* cadmium-doped ZrO₂ in the polar Pca2_1 phase, Cd on 6.25% of cation sites with compensating V_O on 3.12% of O sites, stress-free, one Zr₃₀Cd₂O₆₂ SQS, homogeneous ferroelectric reversal along the tetragonal-mediated path: GGA-PBEsol (remark: not checked against measurements) ferroelectric switching barrier 30.9 meV per formula unit, E_reversed − E_initial (dopants fixed in place) 22.6 meV per formula unit, spontaneous polarization Ps (half the switched charge along c) 45.6 μC/cm²